DFT-r2SCAN predicts that AgNiF4 in I4_1md has a largest altermagnetic band splitting of 0.22 eV, an average altermagnetic spin splitting of 0.032 eV and an altermagnetic (AM) stabilisation energy ΔE = min(E_non-AM) − min(EAM) of 25.9 meV per magnetic atom.
r2SCAN+U predicts that Mg5Mo2O8 in I4/mmm has a largest altermagnetic band splitting of 0.10 eV, an average altermagnetic spin splitting of 0.029 eV and an altermagnetic (AM) stabilisation energy ΔE = min(E_non-AM) − min(EAM) of 45.5 meV per magnetic atom.
r2SCAN+U gives SrCu2(BO3)2 in I-42m a largest altermagnetic band splitting of 0.18 eV, an average altermagnetic spin splitting of 0.045 eV and an altermagnetic (AM) stabilisation energy ΔE = min(E_non-AM) − min(EAM) of 0.2 meV per magnetic atom.
DFT-r2SCAN gives Mn2HfSe4 in Cmmm a largest altermagnetic band splitting of 0.69 eV, an average altermagnetic spin splitting of 0.087 eV and an altermagnetic (AM) stabilisation energy ΔE = min(E_non-AM) − min(EAM) of 1.5 meV per magnetic atom.
r2SCAN+U predicts that Co3MnF12 in C2/c has a largest altermagnetic band splitting of 0.45 eV, an average altermagnetic spin splitting of 0.166 eV and an altermagnetic (AM) stabilisation energy ΔE = min(E_non-AM) − min(EAM) of 9.4 meV per magnetic atom.
r2SCAN+U predicts that α-BiFeO3 has a largest altermagnetic band splitting of 0.32 eV, an average altermagnetic spin splitting of 0.054 eV and an altermagnetic (AM) stabilisation energy ΔE = min(E_non-AM) − min(EAM) of 58.6 meV per magnetic atom.
DFT-r2SCAN gives Ba4Sm4Zn2Ni2Mn2Fe2O21 in P-4m2 a largest altermagnetic band splitting of 0.54 eV, an average altermagnetic spin splitting of 0.086 eV and an altermagnetic (AM) stabilisation energy ΔE = min(E_non-AM) − min(EAM) of 4.6 meV per magnetic atom.
DFT-r2SCAN predicts that LiMnMoO4F in Cc has a largest altermagnetic band splitting of 0.30 eV, an average altermagnetic spin splitting of 0.079 eV and an altermagnetic (AM) stabilisation energy ΔE = min(E_non-AM) − min(EAM) of 1.0 meV per magnetic atom.